{"compound": "AgRbO2", "space_group": "C2/c, #15", "system": "Se_O, 1 in 16", "method": "MACE-MPA-0 (machine-learned potential)", "substitution energy [eV]": 1.3}